Computed values

Formula  Case  Functional  Remark  Si substitution energy referenced to α-cristobalite (taken up) and monoclinic ZrO₂ (given off) [eV per Si]  ΔE_vac(doped) − ΔE_vac(undoped) with ΔE_vac taken as dopant-side face minus far face [eV]
substrate-free ZrO₂ film 6 cation layers thick, cut parallel to the (001) plane of the monoclinic P21/c crystal  unpassivated slab, 2×1 in-plane supercell, 1 Si in place of Zr per 54 Å², dopants in the second cation plane  r2SCAN+rVV10  not checked against measurements  0.679  -0.25